First-principles data

| Compound | Symmetry | System | Functional | ⟨d(N–C)⟩ (defect N, 2 neighbors, 96-site cell, 1 k-point) [Å] |
|---|---|---|---|---|
| C | Fd-3m | Al on C's site next to N on C's site, charge -2, Cs symmetry | HSE06 at r2SCAN's lattice | 1.352 |